r2SCAN+rVV10 predicts that the reaction Si-N + H2O → Si-OH + H-N of one molecule with one Si-N bond in amorphous SiOCN with 11% H (modelled as Si40O40N18C10H14) (at one 1.68 Å bond picked for a low transition state, with the attacked Si bonded to 3 O and 1 N, and the leaving N to 1 H and 2 Si at angles of 118° and 125° to the bond, in the product) (remark: the glass is a bond-switching model; the attacked bond doesn't fully break) has a distance of the departing nitrogen atom from the attacked silicon atom of 1.95 Å, a distance between the attacked Si and the O of the molecule of 1.66 Å, a distance between the attacking molecule's oxygen and the transferring hydrogen of 2.21 Å and a distance between the leaving-group nitrogen and the transferring hydrogen of 1.02 Å.
r2SCAN+rVV10 gives the reaction Si-N + H2O → Si-OH + H-N of one molecule with one Si-N bond in hydrogenated amorphous silicon carbonitride (SiCN:H) with 21% H (modelled as Si46N32C26H28) (at one 1.84 Å bond picked for a low transition state, with the attacked Si bonded to 1 N and 3 C, and the leaving N to 3 Si at angles of 84° and 132° to the bond, with the molecule beside it, before it reacts) (remark: the glass is a bond-switching model) a distance of the departing nitrogen atom from the attacked silicon atom of 1.84 Å, a distance between the attacked Si and the O of the molecule of 3.49 Å, a distance between the attacking molecule's oxygen and the transferring hydrogen of 0.98 Å and a distance between the leaving-group nitrogen and the transferring hydrogen of 3.07 Å.